Computed values

| crystal | symmetry | system | functional | remark | result |
|---|---|---|---|---|---|
| Cd3HgTe4 | Pm-3m | - | r2SCAN+D3(BJ) | - | density of states N(E) averaged over approximately EF ± 0.2 eV 0.375 states/eV per atom |
| Os-Ga compound OsGa2 | Fddd, no. 70 | - | HSE06 | - | calculated band gap 1.28 eV |
| XA-type CoFe2Si | - | - | MACE-MPA-0 (machine-learned potential) | - | longitudinal sound speed in the polycrystalline material 6.852 km s⁻¹; aggregate shear-wave velocity VS 3.641 km s⁻¹; θD from the mean sound velocity 543.4 K |
| Fe3Co2PtNi2 | Fmmm | - | LDA | doubtful: it includes the strain energy of another functional's geometry | enthalpy of formation -0.02 eV atom⁻¹ |
| Ga3InSe2Te2 | Cm, no. 8 | - | r2SCAN+D3(BJ) | - | conduction-band effective mass 0.12 m_e |
| Co-Ni-Ti compound CoNi5Ti | I4mm, no. 107 | - | EAM (force field) | - | second-order elastic constant C44 97.14 GPa; Voigt-Reuss-Hill Poisson ratio ν_VRH 0.324; longitudinal sound speed in the polycrystalline material 5.204 km s⁻¹; aggregate shear-wave velocity VS 2.654 km s⁻¹; θD from the mean sound velocity 389.0 K |
| RbMnCl3 (rubidium manganese chloride) | Pm-3m, no. 221 | - | r2SCAN | - | V/N 25.4 Å3/atom |
| Pt5NiSnSi2 (platinum nickel tin silicide) | I-4m2, no. 119 | lattice fixed to that of Pt5NiGeSi2 | r2SCAN | - | mean NN distance 2.413 Å; mean Sn-site bond distance (CN = 8) 2.662 Å |
| GeLaRuSi | P21/m, no. 11 | - | vdW-DF3-opt1 | - | V/N 19.5 Å3/atom |
| TaNb2VN4 | Pmm2 | +3% biaxial strain in the (001) plane | r2SCAN | without LO-TO splitting | highest Γ-point phonon frequency 618 1/cm |
| AsCa2I | P3m1, no. 156 | - | PBEsol+D3(BJ)+SOC | doubtful | reciprocal of the direction-averaged inverse hole effective mass 0.962 m_e |
| BaCaMnO4 (barium calcium manganese oxide) | I4mm, no. 107 | uniaxial strain ε = +1.5% along [001] | PBEsol+U | - | net spin moment 0.00 μ_B/atom |
| C6H4S4 | P21/c, no. 14 | P = 4.5 GPa | r2SCAN+D3(BJ) | without LO-TO splitting | highest Γ-point phonon frequency 3259 1/cm |
| B2Ga2N3P | R3m, no. 160 | - | HLE16 | - | reciprocal of the direction-averaged inverse hole effective mass 0.406 m_e |
| NbV5 | P-3m1 | -2% uniaxial strain along [0001] | HLE17 | - | calculated band gap 0.00 eV |
| BIn5P5Sb | Pmm2, no. 25 | - | r2SCAN | - | calculated band gap 0.00 eV |
| Hf-Ni compound Hf9Ni11 | I4/m, no. 87 | P = 2 GPa | PBEsol | - | density of states N(E) averaged over approximately EF ± 0.4 eV 0.681 states/eV per atom |
| AlC4Cs2GaO12 | P-1, no. 2 | uniaxial strain ε = -1% along [100] | HSE06 | - | calculated minimum direct band gap 6.200 eV; median of the optical transition energies 14.82 eV |
| Co-Au-Cu-Bi compound CoAuCuBi3 | P-3m1, no. 164 | - | MACE-MPA-0 (machine-learned potential) | - | lowest q = 0 optical phonon frequency ν_opt (minus sign if imaginary) 30.21 1/cm |
| C2H2N2Se | Pnma, no. 62 | - | rVV10 | - | reciprocal of the direction-averaged inverse hole effective mass 2.377 m_e |
| Pb2Se3 (lead selenide) | R-3c, no. 167 | biaxially strained by +0.5% in the (0001) plane | GFN1-xTB (tight binding) | - | E(ε) − E(0) 0.396 meV atom⁻¹; mean in-plane stress σ∥ (positive = tensile) 0.332 GPa |
| Gd-Pt-Hg-Ga compound Gd4PtHg2Ga | Pmmm, no. 47 | uniaxial strain ε = -1.5% along [010] | PBEsol | - | net spin moment 3.57 μ_B/atom |
| Sc-Ag-Zn compound Sc3AgZn2 | P-3m1, no. 164 | - | PBEsol | - | calculated band gap 0.00 eV |
| GeS2Sr | P4/mmm, no. 123 | - | GAM | - | reciprocal of the direction-averaged inverse hole effective mass 0.184 m_e; VRH shear modulus G 31.08 GPa; modulus of elasticity (Hill average) 77.08 GPa; second-order elastic constant C11 92.54 GPa; second-order elastic constant C12 33.77 GPa |